[PBEsol on rescaled RPBE geometries] nickel (No. 225), Brᵢ, FM order, HBr/H₂ atmosphere with 1 bar of each gas, with compound formation suppressed (remark: not checked against measurements; the small cell strains the interstitial, raising its energy): log10 of the solubility in Br atoms per host atom (100 °C) = -94.6, log10 of the solubility in Br atoms per host atom (400 °C) = -54.5, log10 of the solubility in Br atoms per host atom (800 °C) = -35.7
[RPBE] cobalt (No. 225), Br–vacancy complex, FM, with equilibrium vacancies, at 1 bar Br₂, compound formation neglected (remark: not checked against measurements): log10 of the solubility in Br atoms per host atom (100 °C) = -46.4, log10 of the solubility in Br atoms per host atom (400 °C) = -27.4, log10 of the solubility in Br atoms per host atom (800 °C) = -18.6
[r2SCAN meta-GGA] aluminum (No. 225), Br–vacancy complex, equilibrium vacancies, 1 bar HBr + 1 bar H₂, compound formation excluded (remark: not checked against measurements): log10 of the solubility in Br atoms per host atom (100 °C) = -41.9, log10 of the solubility in Br atoms per host atom (400 °C) = -25.1, log10 of the solubility in Br atoms per host atom (800 °C) = -17.2
[RPBE on rescaled r2SCAN geometries] dinickel silicide (No. 62), Brᵢ, kick-out configuration with Br on the Si site, in equilibrium with 1 bar HBr and 1 bar H₂, provided no compound precipitates (remark: not checked against measurements; the whole cell distorts with the interstitial, so it may depend much on the cell's size; the small cell strains the interstitial, raising its energy): log10 of the solubility in Br atoms per host atom (100 °C) = -107.6, log10 of the solubility in Br atoms per host atom (400 °C) = -61.9, log10 of the solubility in Br atoms per host atom (800 °C) = -40.6
[r2SCAN meta-GGA] copper (No. 225), Br–vacancy complex, vacancies in thermal equilibrium, Br₂ partial pressure of 1 bar, neglecting compound formation (remark: not checked against measurements): log10 of the solubility in Br atoms per host atom (100 °C) = -34.2, log10 of the solubility in Br atoms per host atom (400 °C) = -20.7, log10 of the solubility in Br atoms per host atom (800 °C) = -14.5